First-principles data

Compound  Symmetry  System  Method  Remark  Result  experimental value
GeSi4  C2/m  -  rSCAN  doubtful: it includes the strain energy of another functional's geometry  formation energy 0.0 eV per atom  -
GaBSb2  P3m1  zinc incorporated on the boron sublattice (site 1 of 2), substitution level 1/18  DFT (r2SCAN)  -  density of states within about 0.4 eV of the Fermi level 0.065 states/eV per atom  -
α-Fe  -  -  DFT-PBEsol  -  density of states within about 0.2 eV of the Fermi level 0.978 states/eV per atom; mean Fermi velocity 3.934 10⁵ m/s; spin polarisation near the Fermi level 45.64 %; largest spin moment on one atom 2.179 μB  ordered moment = 2.2 μB (bcc, for Fe, 0 K, neutron diffraction)
InGaPAs  Pm  -  DFT-PBE  -  lattice constant a 5.878 Å; lattice constant b 4.131 Å; lattice constant c 12.36 Å  -